First-principles data

[r2SCAN + Landauer transport] substitutional Cu on the Ni site of the Σ9(221)[1-10] symmetric tilt grain boundary in CsCl-type NiAl, 4.06 solute atoms per nm² (remark: this method missed its lab check on pure metals' clean boundaries; a lower structure may exist; may not be converged): solute-induced increase in specific grain boundary resistance = -0.12 fΩ m², area-specific resistance = 0.993 fΩ m², ⟨R⟩, average electron reflection probability = 51.3 %, Landauer conductance per unit area = 0.5160 ×10¹⁵ S/m²
[r2SCAN with HSE06 band edges] ferroelectric orthorhombic HfO2, C_{i} defect, in the growth that favours it most, with chemical potentials relative to the elements of 0 eV for C (remark: a lower state may be missing; not checked against measurements): formation energy E_f of the defect with charge +3 for a Fermi level at the top of the valence band = -2.41 eV, formation energy E_f of the defect with charge +2 for a Fermi level at the top of the valence band = -0.19 eV, formation energy E_f of the defect with charge +1 for a Fermi level at the top of the valence band = 2.89 eV, formation energy E_f of the defect with charge 0 for a Fermi level at the top of the valence band = 6.11 eV, formation energy E_f of the defect with charge -1 for a Fermi level at the top of the valence band = 9.66 eV, formation energy E_f of the defect with charge -2 for a Fermi level at the top of the valence band = 13.47 eV
[HSE06-D3(BJ)//r2SCAN+rVV10] β-Si3N4(0001) surface without terminating groups, etch step *NH + HBr(g) → Br (on 1 Si) + *NH-H (HBr splitting its H-Br bond; once the site has reacted with 1 HBr), 1.50 nm² cell (remark: not checked against measurements; the surface is metastable, as it has a lower form): adsorption energy ΔE_ads of the unreacted species (more negative = more strongly bound) = -0.93 eV, ΔE_rxn from isolated reactants to product = -2.12 eV
[PBE0-D3(BJ) on r2SCAN+rVV10 geometries] hydrogenated amorphous silicon, with 10% H (modelled as H12Si108), reaction Si-H + H2 → Si-H + H2 of one molecule with one Si-H bond, at one 1.5 Å bond picked as typical, with the attacked Si bonded to H at 1.50, Si at 2.38, Si at 2.39 and Si at 2.41 Å, and the leaving H to 1 Si (remark: barely checked against measurements; a learned potential made the glass; other bonds change too; probably about 0.2 eV too low, to judge by coupled cluster on molecules): energy barrier relative to the most stable pre-reaction complex at the bond = 2.37 eV
[ωB97X-D3(BJ)] gaseous RhH(C2H4)(CH3)Cp: molecular dipole moment = 1.44 D
[r2SCAN meta-GGA] α-quartz SiO2, Ir_{Si} defect, in its lowest form at each charge (remark: not checked against measurements): lowest principal value of the force dipole tensor at defect charge q = +1, Fermi level at the top of the valence band (positive when it dilates the crystal) = -4.1 eV, intermediate principal component of the defect elastic dipole in charge state +1, Fermi energy at the valence-band maximum, positive for a defect that expands the host = 1.8 eV, largest elastic dipole eigenvalue at charge +1, Fermi energy at the valence-band maximum (positive if the lattice expands) = 4.2 eV
[rev-vdW-DF2] adlayer of COD on Ir(111), 1.03 nm² cell, cod: 1,5-cyclooctadiene: work function at a coverage of 1.0 per nm² = 4.42 eV, average Bader charge per adsorbate at a coverage of 1.0 nm⁻² = -0.08 e, work function at a coverage of 1.9 per nm² = 4.46 eV, average Bader charge per adsorbate at a coverage of 1.9 nm⁻² = -0.20 e, work function at a coverage of 2.9 per nm² = 4.65 eV, average Bader charge per adsorbate at a coverage of 2.9 nm⁻² = -0.15 e
[r2SCAN-D4//ωB97X-D3(BJ)] the gas-phase dissociation BF3(PMe3) → BF3 + PMe3 (remark: not checked against measurements): bond strength (BDE, 0 K) = 0.77 eV